DFT results

## baddeleyite-type hafnia, Ti-on-Hf substitution paired with a Ba-on-Hf substitution, most favourable atomic arrangement for each defect charge
HSE06 results
remark: not checked against measurements
relaxation volume of the defect with charge -2, electron chemical potential at the VBM: 17.2 Å^3
V_rel (q = -2, E_F = CBM): 17.1 Å^3
gradient of formation energy against tensile biaxial strain, (001) plane, charge -2, p-type limit (E_F at VBM): -282 meV/%
formation energy strain slope, uniaxial tension ∥ [100], q = -2, E_F − E_VBM = 0: -171 meV/%

## gallium(III) arsenide, H interstitial defect paired with a Te-on-As substitution, most favourable atomic arrangement for each defect charge
r2SCAN results
remark: the pair may not be bound
relaxation volume of the defect with charge +2, electron chemical potential at the VBM: 28.3 Å^3
V_rel (q = +2, E_F = CBM): 63.8 Å^3
minimum dE_f/dε over defect orientations for biaxial tensile strain in the (001) plane, q = +2, E_F at the VBM: -151 meV/%
upper bound over defect orientations of the formation energy change per unit tensile biaxial strain in the (001) plane, charge +2, Fermi level at VBM: -138 meV/%
strain derivative of the defect formation energy for uniaxial stress along [110] (tensile strain positive), charge state +2, E_F at the VBM, minimum over defect orientations: -88 meV/%
max. dE_f/dε over orientations (uniaxial stress ∥ [110], tensile ε > 0, q = +2, E_F = E_VBM): -61 meV/%

## silicon, Ga-vacancy complex, most favourable atomic arrangement for each defect charge
DD-r2SCAN results
relaxation volume of the defect with charge 0: -7.2 Å^3
min. slope of formation energy vs. (001) biaxial tensile strain across orientational variants of the defect, charge 0: 21 meV/%
biaxial strain coefficient of the defect formation energy ((001) plane, tensile positive), highest value over all orientations, charge state 0: 127 meV/%
dE_f/dε for uniaxial stress ∥ [110] (ε > 0 in tension, q = 0, min. over orientations): -15 meV/%
strain sensitivity of the defect formation energy under [110] uniaxial tensile stress, signed maximum over orientations (q = 0): 111 meV/%

## gallium(III) nitride, Sn-on-Ga substitution paired with a Cd-on-Ga substitution, most favourable atomic arrangement for each defect charge
HSE06 results
remark: not checked against measurements
relaxation volume of the defect with charge +1, electron chemical potential at the VBM: 15.4 Å^3
V_rel (q = +1, E_F = CBM): 21.5 Å^3
gradient of formation energy against tensile biaxial strain, (001) plane, charge +1, p-type limit (E_F at VBM): -375 meV/%
strain derivative of the defect formation energy for uniaxial stress along [100] (tensile strain positive), charge state +1, E_F at the VBM, minimum over defect orientations: -132 meV/%
max. dE_f/dε over orientations (uniaxial stress ∥ [100], tensile ε > 0, q = +1, E_F = E_VBM): -125 meV/%

## wurtzite AlN (space group P63mc), Si on Al's site next to Ti on Al's site, in its lowest form at each charge
r2SCAN results
remark: not checked against measurements
relaxation volume of the defect with charge +1, electron chemical potential at the VBM: 1.4 Å^3
V_rel (q = +1, E_F = CBM): 8.1 Å^3
gradient of formation energy against tensile biaxial strain, (001) plane, charge +1, p-type limit (E_F at VBM): 21 meV/%
strain derivative of the defect formation energy for uniaxial stress along [100] (tensile strain positive), charge state +1, E_F at the VBM, minimum over defect orientations: -12 meV/%
max. dE_f/dε over orientations (uniaxial stress ∥ [100], tensile ε > 0, q = +1, E_F = E_VBM): 24 meV/%